Simulation summary

Formula & Space group & Case & observed & Method & Remark & Result \\
\hline
LaPtGe3 & I4mm & -1.5% uniaxial strain along [001] & - & DFT (r2SCAN) & - & electronic density of states near the Fermi level (within about 0.2 eV) 0.263 states/eV per atom; E_strain 1.862 meV atom⁻¹; axial stress under uniaxial loading (tensile positive) -1.948 GPa \\
Cu2HgPbS4 & I-42m, #121 & - & - & mBEEF & - & electronic density of states near the Fermi level (within about 0.2 eV) 0.227 states/eV per atom \\
Mo3Rh2Pt & P4/mmm, #123 & - & - & HSE12s & - & electronic density of states near the Fermi level (within about 0.2 eV) 0.424 states/eV per atom \\
LaZnGe3 & I-4m2 & - & - & DFT (r2SCAN) & - & electronic density of states near the Fermi level (within about 0.2 eV) 0.395 states/eV per atom; Drude ħω_p (rms average over x, y and z) 4.543 eV; in-plane Drude plasma frequency 4.572 eV; Drude plasma frequency for light polarized along c 4.485 eV; bulk resistivity × MFP, directional mean 16.38 10⁻¹⁶ Ω m²; resistivity–mean free path product in the basal plane 16.39 10⁻¹⁶ Ω m² \\
SrCu3Zn2 & P6/mmm, #191 & lattice parameters set to SrRh3Zn2 values & - & optB88-vdW & - & electronic density of states near the Fermi level (within about 0.2 eV) 0.353 states/eV per atom \\
ZrAuZn & P63/mmc, #194 & - & - & DFT-PBEsol & - & electronic density of states near the Fermi level (within about 0.2 eV) 0.456 states/eV per atom; Voigt–Reuss–Hill shear modulus 55.59 GPa; Hill-averaged Young's modulus 147.0 GPa; Drude ħω_p (rms average over x, y and z) 5.280 eV; in-plane Drude plasma frequency 3.408 eV; Drude plasma frequency for light polarized along c 7.772 eV \\
1T-silicon ditelluride & - & biaxially strained by -1.2% in the (0001) plane & - & M06-SX & doubtful & electronic density of states near the Fermi level (within about 0.2 eV) 0.264 states/eV per atom; Fermi-surface average of vF 7.501 10⁵ m/s \\
LiZrSe2 & P-3m1, #164 & uniaxial strain ε = +1.5% along [0001] & - & TM & - & electronic density of states near the Fermi level (within about 0.2 eV) 0.393 states/eV per atom; Fermi-surface average of vF 5.297 10⁵ m/s; E_strain 1.084 meV atom⁻¹; axial stress under uniaxial loading (tensile positive) 1.310 GPa \\
ZrAuCd4 & P6/mmm, #191 & lattice parameters set to ZrAuZn4 values & - & DFT-PBEsol & - & electronic density of states near the Fermi level (within about 0.2 eV) 0.388 states/eV per atom \\
Rh3In & Pm-3m, #221 & lattice parameters set to Pt3In values & - & WC & - & electronic density of states near the Fermi level (within about 0.2 eV) 1.312 states/eV per atom; Fermi-surface average of vF 2.675 10⁵ m/s \\
Au3In4 & Cmmm & - & - & DFT (r2SCAN) & - & electronic density of states near the Fermi level (within about 0.2 eV) 0.340 states/eV per atom \\
Ag2InSnSb2 & R3m, #160 & - & - & DFT (LDA) & - & electronic density of states near the Fermi level (within about 0.2 eV) 0.428 states/eV per atom \\
manganese aluminum & P4/mmm, #123 & pressure: 10 GPa & MnAl (τ, P4/mmm) at ambient pressure: ordered moment 1.94 μB (for Mn) & rVV10 & - & electronic density of states near the Fermi level (within about 0.2 eV) 0.978 states/eV per atom; Fermi-surface average of vF 2.872 10⁵ m/s; spin polarization near the Fermi level -81.45 %; highest spin magnetic moment among all atomic sites 1.757 μ_B \\
thallium gallium disulfide & I4/mcm, #140 & - & - & LAK & - & electronic density of states near the Fermi level (within about 0.2 eV) 0.069 states/eV per atom \\
ScTaAl4 & F-43m & - & - & hybrid DFT (HSE06) & - & electronic density of states near the Fermi level (within about 0.2 eV) 0.158 states/eV per atom \\
SrPtSi2 & R-3m, #166 & - & - & r2SCAN+SOC & - & electronic density of states near the Fermi level (within about 0.2 eV) 0.281 states/eV per atom; Fermi-surface average of vF 7.150 10⁵ m/s \\
1T-niobium ditelluride & - & pressure: 0.5 GPa & - & DFT (r2SCAN) & - & electronic density of states near the Fermi level (within about 0.2 eV) 0.621 states/eV per atom; Fermi-surface average of vF 4.619 10⁵ m/s \\
BaAl2Ge2 & I4/mmm, #139 & - & - & hybrid DFT (HSE06) & - & electronic density of states near the Fermi level (within about 0.2 eV) 0.147 states/eV per atom \\
SrMgPd2 & R-3m & - & - & BLYP & - & electronic density of states near the Fermi level (within about 0.2 eV) 0.443 states/eV per atom; Fermi-surface average of vF 5.470 10⁵ m/s \\
TaNbV3 & Cm, #8 & - & - & MS0 & - & electronic density of states near the Fermi level (within about 0.2 eV) 1.446 states/eV per atom \\
TiIr & Cmmm, #65 & - & - & hybrid DFT (HSE06) & - & electronic density of states near the Fermi level (within about 0.2 eV) 0.325 states/eV per atom; Fermi-surface average of vF 3.930 10⁵ m/s \\
Co2Ir & P-6m2, #187 & - & - & optB88-vdW & not the ground state & electronic density of states near the Fermi level (within about 0.2 eV) 1.409 states/eV per atom; spin polarization near the Fermi level 1.62 %; highest spin magnetic moment among all atomic sites 1.660 μ_B \\
BaLaAu2Sn2 & P-3m1 & - & - & hybrid DFT (HSE06) & - & electronic density of states near the Fermi level (within about 0.2 eV) 0.333 states/eV per atom \\
Pb3Ge5 & Amm2, #38 & lattice parameters set to Sn3Ge5 values & - & DFT (r2SCAN) & - & electronic density of states near the Fermi level (within about 0.2 eV) 0.132 states/eV per atom \\